formula & space group & theory & volume [Å³/atom] \\
\hline
GaHgTeCl & P3m1, No. 156 & r²SCAN+rVV10 & 31.9 \\